DFT results

We ran rev-vdW-DF2 on AlH₂I adsorbed on Al/Cu-terminated θ-CuAl₂(101) and found that its ZPE change on adsorption is 0.05 eV, its net atoms-in-molecules (AIM) charge of the adsorbate is -0.47 e, its ΔΦ upon adsorption (1 adsorbate per 1.41 nm²) is 0.35 eV and its harmonic ν_max of the adsorbate is 1452 1/cm.
When Al(C2H5)F2 adsorbed on Al-terminated Ni2Al3(10-11) is calculated with rev-vdW-DF2, the ZPE change on adsorption is 0.01 eV, the ΔΦ upon adsorption (1 adsorbate per 1.21 nm²) is 0.17 eV and the harmonic ν_max of the adsorbate is 2983 1/cm.
When Al(acac)(CH3)2 adsorbed on Al/Cu-terminated η2-CuAl(001) (axes b < c < a) (acac: acetylacetonate) is calculated with rev-vdW-DF2, the ZPE change on adsorption is -0.01 eV, the net atoms-in-molecules (AIM) charge of the adsorbate is -1.66 e, the ΔΦ upon adsorption (1 adsorbate per 1.48 nm²) is -0.14 eV and the harmonic ν_max of the adsorbate is 3057 1/cm.
When cyclo[CH₂CH₂CH₂CHCH](ads) on Pt(111) is calculated with rev-vdW-DF2, the ZPE change on adsorption is 0.01 eV, the net atoms-in-molecules (AIM) charge of the adsorbate is 0.13 e, the ΔΦ upon adsorption (1 adsorbate per 1.29 nm²) is -0.79 eV and the harmonic ν_max of the adsorbate is 2996 1/cm.
When Si/Ti-terminated Ti₅Si₃(0001) with adsorbed SiI₃N(CH₃)₂ is calculated with rev-vdW-DF2 (remark: the program warned about an electronic state), the ZPE change on adsorption is 0.02 eV, the net atoms-in-molecules (AIM) charge of the adsorbate is -0.24 e, the ΔΦ upon adsorption (1 adsorbate per 1.44 nm²) is -0.49 eV and the harmonic ν_max of the adsorbate is 3027 1/cm.
When SiH3N(CH3)2 adsorbed on Sc/Si-terminated ScSi(010) (axes c < a < b) is calculated with rev-vdW-DF2 (remark: some starts fell apart, so it may be short-lived), the ZPE change on adsorption is 0 eV, the net atoms-in-molecules (AIM) charge of the adsorbate is -0.90 e, the ΔΦ upon adsorption (1 adsorbate per 1.16 nm²) is -0.03 eV and the harmonic ν_max of the adsorbate is 3035 1/cm.
When CH3CH2NHCH3 adsorbed on Co/Si-terminated CoSi2(110) is calculated with rev-vdW-DF2, the ZPE change on adsorption is 0.08 eV, the net atoms-in-molecules (AIM) charge of the adsorbate is 0.10 e, the ΔΦ upon adsorption (1 adsorbate per 1.21 nm²) is -0.90 eV and the harmonic ν_max of the adsorbate is 3303 1/cm.